[optB88-vdW//rev-vdW-DF2] CF3C(O)CHC(CF)O adsorbed on Ru(0001) (remark: the same calculation in rev-vdW-DF2 missed its lab check): energy of formation from H₂O(g), CH₄(g), HF(g) and H₂(g) = 7.28 eV
[HISS] low-density amorphous InGaZnO₄ (5.24 g/cm³) containing one interstitial O₂ molecule, vs. gas-phase O₂, Fermi level set to the CB edge, site by a void, relaxed structure for q = 0: triplet O₂, zero metal coordination on each O (remark: a learned potential made the glass; not checked against measurements, and a related check on crystals missed; without dispersion; one site in one model): formation energy in charge state 0 = 0.04 eV
[optB88-vdW//rev-vdW-DF2] CHCC adsorbate on Al₃Ti(110), Al-terminated (remark: the same calculation in rev-vdW-DF2 missed its lab check): formation energy relative to CH₄(g) and H₂(g) = 3.97 eV
[RPBE//rev-vdW-DF2] Mo(CO)5 adsorbed on Mo(321) (remark: the same calculation in rev-vdW-DF2 missed its lab check): formation energy referenced to solid Mo and gas-phase CH₄, H₂O and H₂ = 7.33 eV
[RPBE//rev-vdW-DF2] cyclo[CCCH₂CH₂CCCH₂CH]* on Ir(211) (remark: the same calculation in rev-vdW-DF2 missed its lab check): formation energy relative to CH₄(g) and H₂(g) = 9.90 eV
[rev-vdW-DF2] SiH2Cl adsorbed on Si-terminated MnP-type RhSi(011) (axes b < a < c) (remark: this method missed its lab check; some starts fell apart, so it may be short-lived): formation energy relative to SiH₄(g), HCl(g) and H₂(g) = -2.17 eV
[r2SCAN] interstitial O near the interface of amorphous Al2O3 on amorphous InGaZnO4, 2.3 Å into the amorphous InGaZnO4 from interface 1, bonded to 2 O at charge +2, bonded to 2 Ga + 1 Zn at charge -2, Fermi level at the VBM of amorphous InGaZnO4, against O2 molecules (remark: one site in one model; includes a wider rearrangement of the stack; not checked against measurements): defect formation energy in charge state +2 = 0.48 eV
[RPBE//rev-vdW-DF2] AlBr₂ adsorbate on γ-phase TiAl(110) with Al termination (remark: the same calculation in rev-vdW-DF2 missed its lab check): formation energy E_f with respect to solid aluminum and gaseous HBr and H₂ = -3.05 eV
[r2SCAN+rVV10//rev-vdW-DF2] Ni(tmeda) adsorbed on Al/Ni-terminated NiAl(110), tmeda: tetramethylethylenediamine (remark: the same calculation in rev-vdW-DF2 missed its lab check): formation energy referenced to solid Ni and gas-phase CH₄, NH₃ and H₂ = 5.38 eV
[optB88-vdW//rev-vdW-DF2] SiHF adsorbed on Si/Ti-terminated Ti5Si3(0001) (remark: the same calculation in rev-vdW-DF2 missed its lab check; the program warned about an electronic state): formation energy relative to HF(g), SiH₄(g) and H₂(g) = -2.55 eV
[RPBE//rev-vdW-DF2] cyclo[CH2CH2CH2CH2CH2CH2CH2CH] adsorbed on Si-terminated IrSi(011) (axes b < a < c) (remark: the same calculation in rev-vdW-DF2 missed its lab check): formation energy relative to CH₄(g) and H₂(g) = 7.21 eV
[rev-vdW-DF2] SiCl₂OH* on the Si-terminated hexagonal MoSi₂(10-11) surface (remark: this method missed its lab check): energy of formation from H₂O(g), SiH₄(g), HCl(g) and H₂(g) = -3.64 eV
[RPBE//rev-vdW-DF2] carbon adatom on nitrogen-precovered rhodium (111) (6.0 × 10¹⁴ N atoms/cm²), slab cell with a surface area of 1.01 nm² (remark: the same calculation in rev-vdW-DF2 missed its lab check on clean surfaces; the layer has a lower arrangement that the search missed): formation energy relative to CH₄(g) and H₂(g) = 2.57 eV, weakening of adsorption relative to the clean surface (positive if weaker) = 0.80 eV
[RPBE//rev-vdW-DF2] CH₃CH(CH₂)OH on Co(0001) (remark: the same calculation in rev-vdW-DF2 missed its lab check): formation energy relative to CH₄(g), H₂O(g) and H₂(g) = 3.61 eV
[r2SCAN+rVV10//rev-vdW-DF2] CN adsorbed on Sc/Si-terminated ScSi(010) (axes c < a < b) (remark: the same calculation in rev-vdW-DF2 missed its lab check; the program warned about an electronic state): formation energy relative to CH₄(g), NH₃(g) and H₂(g) = 1.44 eV
[HSE06] O_i in amorphous Ga₂O₃, site that forms a peroxide in charge state 0, with O–Ga bond lengths of 1.97 and 1.98 Å for one O and 1.94 and 1.95 Å for the other, EF at the CBM, referenced to ½O₂ (remark: a learned potential made the glass; not checked against measurements, and a related check on crystals missed; a single hole may be bound too weakly; one site in one model): formation energy in charge state -1 = -0.32 eV
[RPBE//rev-vdW-DF2] SiH₃ adsorbed on the Ni/Si-terminated NiSi(111) surface (remark: the same calculation in rev-vdW-DF2 missed its lab check): formation energy relative to SiH₄(g) and H₂(g) = -0.53 eV
[r2SCAN+rVV10//rev-vdW-DF2] SiHCH₃ on W(110) (remark: the same calculation in rev-vdW-DF2 missed its lab check; some starts fell apart, so it may be short-lived): formation energy relative to CH₄(g), SiH₄(g) and H₂(g) = -2.14 eV